Compound, Space group, System, Theory, E_surf [J m⁻²]
Ti₂PtAgAl₂(11-20) surface, "P-6m2, No. 187", 8.8-Å-thick slab, PBEsol, 1.79
LaAsS(010) surface, "Pnma, No. 62", 9.8-Å-thick slab, PET-OMat-S (machine-learned potential), 1.07